Within harmonic transition-state theory on RPBE//rev-vdW-DF2, the reaction TiNI* → TiN* + I* on N/Ti-terminated TiN(100) (remark: no saddle was found on the path) is found to have a log10 of the forward rate constant in s⁻¹ (200 °C) of 1.1, a log10 of the forward rate constant in s⁻¹ (300 °C) of 3.3, a log10 of the forward rate constant in s⁻¹ (400 °C) of 4.8 and a log10 of the backward rate constant in s⁻¹ (300 °C, per site at unit coverages) of 11.9. The reaction Si3H8(g) + H* → Si2H5* + SiH4(g) (exchange with a surface group; the molecule's Si atom gives one of its own H atoms to the leaving group, and takes the surface's) at a surface Ge atom next to Si on H-covered Si(001)-2×1 (2.36 nm² cell) was studied in r2SCAN+rVV10 (remark: not checked against measurements), where its adsorption energy before reaction (negative if bound) equals -0.42 eV, its reaction energy (from the separated reactants to the separated products) equals -0.50 eV, its reaction energy (from the separated reactants to the adsorbed products, before desorption) equals -0.71 eV and its desorption energy of the gaseous product equals 0.21 eV. Within r²SCAN, a Zn atom (bonded to 4 O; 3.65 Å from the defect) at an O vacancy (charge +2; the missing O was bonded to 3 In; nearest metals In at 2.1 Å, In at 2.3 Å, In at 2.9 Å, Zn at 2.9 Å and Zn at 3.1 Å) in In-Zn-O in the amorphous phase (In:Zn at. ratio 1:5) (remark: such values missed their lab check; a learned potential made the glass; includes a lasting rearrangement of the glass; the sign means little, as η is near 1) is found to have a quadrupole coupling C_Q of ⁶⁷Zn of 22.1 MHz and a field-gradient asymmetry η of 0.91. The removal of one surface atom as H2O(g) on monoclinic HfO<sub>2</sub>(-111) bearing 2.3 terminal and 2.3 bridging OH groups per nm², after uptake of 4.6 HCl per nm² (lateral cell area of 1.31 nm²) was studied in RPBE//r2SCAN+rVV10 (remark: not checked against measurements; an upper bound), where its removal energy (at the easiest site found, with any ligands taken from the surface) equals 0.70 eV. Within r2SCAN + a Boltzmann size-effect model, ReBe<sub>2</sub> [P6<sub>3</sub>/mmc, no. 194] (J ∥ [-12-10] on (10-11), single crystal, Fuchs-Sondheimer-type diffuse surfaces with p = 0) (remark: not checked against measurements; its bulk resistivity comes from a calculation that missed its lab check) is found to have a square-wire resistivity at 295 K (5 nm wide) of 37.7 μΩ cm, a square-wire resistivity at 295 K (10 nm wide) of 27.3 μΩ cm and a square-wire resistivity at 295 K (20 nm wide) of 22.1 μΩ cm. Within r²SCAN, a Ga atom (bonded to 4 O; 3.44 Å from the defect) at interstitial H (charge +1; as a hydroxyl; nearest metals Zn at 2.5 Å, In at 2.6 Å, Ga at 2.6 Å, Zn at 2.6 Å and Zn at 2.8 Å) in amorphous InGaZnO4 of low density (4.75 g/cm³) (remark: not checked against measurements; a learned potential made the glass; includes a lasting rearrangement of the glass; without the cell's charged background, about 0.2 eV higher per unit of positive charge; with the core hole its sign may differ) is found to have an initial-state Ga 1s binding-energy shift (relative to its element's mean in the defect-free film) of 0.26 eV and an initial-state Ga 1s binding-energy shift (relative to the same atom without the defect) of -0.20 eV. gaseous GeBrI3 (name: bromotriiodogermane) was studied in B2GP-PLYP-D3(BJ)//ωB97X-D3(BJ) (remark: not checked against measurements; probably a little low, as the bonds to iodine come out too short), where its vertical electron affinity equals 1.63 eV and its anion vertical detachment energy equals 2.96 eV. A Cl atom (bonded to Hf, and to Al of the surface; one of 4 alike) of intact adsorbed HfCl4 on clean AlN(10-10) (at a coverage of 1.08/nm²) was studied in HSE06 ΔSCF on r2SCAN+rVV10 geometries (remark: not checked against measurements), where its core-level Cl 2p3/2 binding-energy shift (relative to Cl bonded to Hf in gaseous HfCl4) equals -1.69 eV.